Calculated properties

According to DD-r2SCANH, BeCdZnSe3 (Imm2) has a calculated Eg^dir of 2.727 eV.
At the PBEsol level, La₂FeScSe₆ (Fm-3m) (remark: doubtful) shows a maximum site-projected spin moment of 0.896 μ_B.